DFT results

formula  system  method  remark  result
low-density a-InGaZnO4 model with ρ = 5.53 g·cm⁻³  Ga atom (bonded to 5 O; 3.84 Å from the defect) at interstitial H (charge -1; as a hydroxyl; nearest metals Zn at 2.4 Å, Zn at 2.4 Å, Ga at 2.5 Å, In at 2.9 Å and Ga at 2.9 Å)  r²SCAN  such values missed their lab check; a learned potential made the glass; metals trap two of the electrons, and in HSE06 such forms are almost never as stable as charge +1; includes a lasting rearrangement of the glass  ⁷¹Ga quadrupolar coupling constant C_Q 12.9 MHz; ηQ 0.76
amorphous In-Ga-Zn oxide (In:Ga:Zn = 2:1:1)  Ga atom (bonded to 4 O; 2.96 Å from the defect) at interstitial H (charge -1; as a hydroxyl; nearest metals In at 2.5 Å, In at 2.7 Å, Zn at 2.7 Å, In at 2.8 Å and Ga at 3.0 Å)  r²SCAN  such values missed their lab check; a learned potential made the glass; metals trap two of the electrons, and in HSE06 such forms are almost never as stable as charge +1; includes a lasting rearrangement of the glass  ⁷¹Ga quadrupolar coupling constant C_Q -12.8 MHz; ηQ 0.59
amorphous oxide with a metal composition of In:Ga:Zn = 1:2:1  Ga atom (with a share of the trapped electrons; neighbours O at 1.89, 1.94 and 1.95 Å; nearest metal In at 2.81 Å; 1.81 Å from the defect) at an O vacancy holding one H (charge -1; as H on metal; the missing O was bonded to 1 In, 2 Ga and 1 Zn; nearest metals Ga at 1.8 Å, In at 2.0 Å, In at 2.2 Å, Zn at 2.5 Å and In at 3.2 Å)  LAK on r²SCAN geometries  such values missed their lab check; a learned potential made the glass; the structure isn't a minimum in HSE06; metals trap two of the electrons, and in HSE06 such forms are almost never as stable as charge +1  ⁷¹Ga quadrupolar coupling constant C_Q -20.0 MHz; ηQ 0.53
amorphous oxide with a metal composition of In:Ga:Zn = 3:2:1  Ga atom (bonded to 4 O; 3.75 Å from the defect) at an O vacancy holding two H (charge +2; as one H on metal and a hydroxyl; the missing O was bonded to 2 In and 1 Zn; nearest metals In at 1.9 Å, Zn at 2.3 Å, In at 2.6 Å, Ga at 2.9 Å and Ga at 3.3 Å)  r²SCAN  such values missed their lab check; a learned potential made the glass  ⁷¹Ga quadrupolar coupling constant C_Q 29.0 MHz; ηQ 0.30
amorphous In-Ga-Zn oxide (In:Ga:Zn = 1:3:2)  Ga atom (bonded to 4 O; 3.68 Å from the defect) at an O vacancy (charge +2; the missing O was bonded to 2 In, 1 Ga and 1 Zn; nearest metals In at 2.1 Å, Ga at 2.2 Å, Zn at 2.5 Å, Zn at 3.6 Å and In at 3.6 Å)  LAK on r²SCAN geometries  such values missed their lab check; a learned potential made the glass  ⁷¹Ga quadrupolar coupling constant C_Q 8.4 MHz
amorphous Ga-Zn oxide (Ga:Zn = 5:1)  Ga atom (bonded to 5 O; 3.79 Å from the defect) at an O vacancy (charge 0; the missing O was bonded to 2 Ga and 2 Zn; nearest metals Ga at 1.5 Å, Ga at 1.7 Å, Zn at 2.5 Å, Zn at 2.6 Å and Ga at 3.3 Å)  LAK on r²SCAN geometries  such values missed their lab check; a learned potential made the glass  ⁷¹Ga quadrupolar coupling constant C_Q 10.3 MHz
amorphous oxide with a metal composition of In:Ga:Zn = 2:3:1  Ga atom (bonded to 4 O; 3.93 Å from the defect) at an O vacancy (charge +2; the missing O was bonded to 1 In, 2 Ga and 1 Zn; nearest metals Ga at 1.9 Å, Ga at 2.2 Å, Zn at 2.3 Å, In at 2.7 Å and Ga at 3.0 Å)  HSE06 on r²SCAN geometries  such values missed their lab check; a learned potential made the glass  ⁷¹Ga quadrupolar coupling constant C_Q 14.2 MHz
amorphous oxide with a metal composition of In:Ga:Zn = 2:1:2  Ga atom (bonded to 5 O at 1.86 to 2.06 Å), defect-free, melt-quenched sample 3  LAK on r²SCAN geometries  such values missed their lab check; a learned potential made the glass  ⁷¹Ga quadrupolar coupling constant C_Q -12.9 MHz
amorphous oxide with a metal composition of In:Ga:Zn = 1:1:2  Ga atom (bonded to 4 O at 1.82 to 1.88 Å), defect-free, melt-quenched sample 4  r²SCAN  such values missed their lab check; a learned potential made the glass  ⁷¹Ga quadrupolar coupling constant C_Q -14.5 MHz; ηQ 0.73
amorphous oxide with a metal composition of In:Ga:Zn = 4:2:3  Ga atom (bonded to 4 O at 1.82 to 1.89 Å), defect-free, melt-quenched sample 4  r²SCAN  such values missed their lab check; a learned potential made the glass  ⁷¹Ga quadrupolar coupling constant C_Q 10.2 MHz; ηQ 0.88
amorphous oxide of In and Ga in the atomic ratio 3:1  Ga atom (bonded to 4 O; 3.40 Å from the defect) at an O vacancy holding one H (charge -1; as H on metal; the missing O was bonded to 3 In and 1 Ga; nearest metals Ga at 1.6 Å, In at 2.3 Å, In at 2.6 Å, In at 3.0 Å and In at 3.6 Å)  LAK on r²SCAN geometries  such values missed their lab check; a learned potential made the glass; it may ionize in a larger cell; metals trap two of the electrons, and in HSE06 such forms are almost never as stable as charge +1  ⁷¹Ga quadrupolar coupling constant C_Q 11.1 MHz
amorphous-phase Ga2O3  Ga atom (bonded to 5 O; 3.41 Å from the defect) at interstitial H (charge -1; as H on metal; nearest metals Ga at 1.5 Å, Ga at 2.9 Å, Ga at 2.9 Å, Ga at 3.0 Å and Ga at 3.3 Å)  r²SCAN  such values missed their lab check; a learned potential made the glass; usually not the lowest form at this charge  ⁷¹Ga quadrupolar coupling constant C_Q 12.9 MHz; ηQ 0.69
amorphous oxide with a metal composition of In:Ga:Zn = 2:2:1  Ga atom (bonded to 4 O; 2.77 Å from the defect) at interstitial H (charge +1; as a hydroxyl; nearest metals Zn at 2.5 Å, Zn at 2.7 Å, Ga at 2.8 Å, In at 2.8 Å and In at 2.9 Å)  HSE06 on r²SCAN geometries  such values missed their lab check; a learned potential made the glass  ⁷¹Ga quadrupolar coupling constant C_Q 18.5 MHz
amorphous Ga-Zn oxide (Ga:Zn = 2:1)  Ga atom (bonded to 4 O; 3.73 Å from the defect) at an O vacancy holding two H (charge 0; as two H on metals; the missing O was bonded to 3 Ga; nearest metals Ga at 1.6 Å, Ga at 2.2 Å, Ga at 3.1 Å, Zn at 3.2 Å and Ga at 3.3 Å)  HSE06 on r²SCAN geometries  such values missed their lab check; a learned potential made the glass  ⁷¹Ga quadrupolar coupling constant C_Q 23.8 MHz
amorphous In-Ga oxide (In:Ga = 1:5)  Ga atom (bonded to 6 O; 3.52 Å from the defect) at interstitial H (charge -1; as H on metal; nearest metals Ga at 1.6 Å, In at 2.5 Å, Ga at 3.0 Å, Ga at 3.2 Å and Ga at 3.5 Å)  HSE06 on r²SCAN geometries  such values missed their lab check; a learned potential made the glass; usually not the lowest form at this charge  ⁷¹Ga quadrupolar coupling constant C_Q -13.1 MHz
amorphous oxide with a metal composition of In:Ga:Zn = 2:1:3  Ga atom (bonded to 5 O; 2.75 Å from the defect) at interstitial H (charge +1; as a hydroxyl; nearest metals Zn at 2.3 Å, In at 2.3 Å, Zn at 2.4 Å, Ga at 2.7 Å and Zn at 3.0 Å)  HSE06 on r²SCAN geometries  such values missed their lab check; a learned potential made the glass  ⁷¹Ga quadrupolar coupling constant C_Q -21.6 MHz
amorphous oxide with a metal composition of In:Ga:Zn = 3:1:1  Ga atom (bonded to 4 O at 1.78 to 1.96 Å), defect-free, melt-quenched sample 3  r²SCAN  such values missed their lab check; a learned potential made the glass  ⁷¹Ga quadrupolar coupling constant C_Q 24.1 MHz; ηQ 0.44
amorphous oxide of In and Ga in the atomic ratio 2:1  Ga atom (bonded to 5 O; 3.81 Å from the defect) at an O vacancy holding one H (charge +1; as H on metal; the missing O was bonded to 2 In and 1 Ga; nearest metals Ga at 1.9 Å, In at 2.0 Å, In at 2.1 Å, Ga at 3.4 Å and In at 3.6 Å)  HSE06 on r²SCAN geometries  such values missed their lab check; a learned potential made the glass  ⁷¹Ga quadrupolar coupling constant C_Q 19.0 MHz
amorphous oxide with a metal composition of In:Ga:Zn = 3:1:2  Ga atom (bonded to 4 O; 3.25 Å from the defect) (the higher in coupling of 2 such) at interstitial H (charge -1; as a hydroxyl; nearest metals Zn at 2.2 Å, In at 2.5 Å, In at 2.7 Å, Ga at 3.3 Å and Ga at 3.3 Å)  r²SCAN  such values missed their lab check; a learned potential made the glass; the structure isn't a minimum in HSE06; it may ionize in a larger cell; metals trap two of the electrons, and in HSE06 such forms are almost never as stable as charge +1; includes a lasting rearrangement of the glass; the sign means little, as η is near 1  ⁷¹Ga quadrupolar coupling constant C_Q -15.7 MHz; ηQ 0.97
amorphous Ga-Zn oxide (Ga:Zn = 1:1)  Ga atom (bonded to 4 O at 1.81 to 1.89 Å) (the higher in coupling of 2 such), defect-free, quenched sample 1  r²SCAN with semicore states  such values missed their lab check; a learned potential made the glass  ⁷¹Ga quadrupolar coupling constant C_Q 20.5 MHz
amorphous oxide of In and Ga in the atomic ratio 1:2  Ga atom (bonded to 4 O; to 5 O without the defect; 2.11 Å from the defect) at an O vacancy (charge +2; the missing O was bonded to 1 In and 2 Ga; nearest metals Ga at 2.1 Å, In at 2.1 Å, Ga at 2.2 Å, Ga at 2.6 Å and Ga at 3.4 Å)  r²SCAN  such values missed their lab check; a learned potential made the glass; includes a lasting rearrangement of the glass  ⁷¹Ga quadrupolar coupling constant C_Q 21.1 MHz; ηQ 0.36
amorphous oxide with a metal composition of In:Ga:Zn = 1:3:6  Ga atom (bonded to 4 O at 1.80 to 1.89 Å) (the lower in coupling of 2 such), defect-free, melt-quenched sample 2  r²SCAN  such values missed their lab check; a learned potential made the glass  ⁷¹Ga quadrupolar coupling constant C_Q -9.8 MHz; ηQ 0.41